Calculated properties

According to DFT (PBEsol), wurtzite GaAs (space group P63mc) has an elastic constant C33 of 153.1 GPa, an elastic constant C44 of 34.31 GPa, a Poisson's ratio (Hill average) of 0.247, a Vickers hardness (empirical estimate) of 6.389 GPa, a longitudinal speed of sound in a polycrystal of 4.880 km/s and a transverse speed of sound in a polycrystal of 2.829 km/s. As measured, GaAs (F-43m) has a Poisson's ratio of 0.24, a longitudinal speed of sound of 5.24 km/s and a transverse speed of sound of 3.35 km/s (300 K). As measured, GaAs (zinc blende, F-43m) has a microindentation hardness of 721 kgf/mm², or 7.07 GPa (20 g load, PMT-3 microhardness tester).
At the MACE-MPA-0 (machine-learned potential) level, Ru3LaAs2 (space group P6/mmm) (+0.8% biaxial strain in the (0001) plane) shows a volume of 18.0 Å³ per atom.
According to PET-MAD-S 1.6 (machine-learned potential), CGeSi4 (space group Imm2) has a shear modulus (Hill average) of 66.91 GPa and a Young's modulus (Hill average) of 167.1 GPa.
At the CHGNet 0.3.0 (machine-learned potential) level, ordered Cd0.5Zn0.5Te (space group P3m1) (+1.5% biaxial strain in the (0001) plane, other dimensions held) shows a lowest optical phonon at the zone centre (negative if imaginary) of 14.91 cm⁻¹.
At the DFT (PBEsol) level, PdCoB (space group Ima2) shows a density of 9.725 g/cm³, a mean distance to the nearest neighbour of 2.105 Å, a lattice constant a of 4.448 Å, a lattice constant b of 5.253 Å, a lattice constant c of 5.149 Å and a mean distance from the Pd site to its 15 nearest neighbours of 2.592 Å.
According to PBE+U, CaTi2Cr2O9 (space group Pmmn) has a volume of 12.8 Å³ per atom.
According to DFT (PBEsol), ordered Ge0.875Si0.125 (space group Pmm2) (+1.5% biaxial strain in the (100) plane) has a lowest optical phonon at the zone centre (negative if imaginary) of 72.58 cm⁻¹.
According to DFT (PBE), cubic Laves phase Zn2Mg (started as Fd-3m) has a density of states within about 0.2 eV of the Fermi level of 0.209 states/eV per atom.